LiAsSe2 (C2/m, No. 12), initialized in the P-1 phase by PET-MAD-S 1.6 (machine-learned potential) -> elastic Debye temperature θD 213.3 K
L12 MnNi3 (Pm-3m) by LDA (VWN) -> net spin moment 1.10 μB per atom; vs measured: saturation moment per atom 1.1 μB (Cu3Au(L1_2) type, ordered, extrapolated to 0 K, highest reported value)